First-principles data

vdW-DF3-opt2 predicts that neutral V$_\text{In}$ (site 2 of 2) in GaIn$_{3}$Sb$_{4}$ (#121) (relative to the pure elements, supercell of 40 atoms) (remark: doubtful: it includes the strain energy of another functional's geometry) has an energy of formation of 1.93 eV.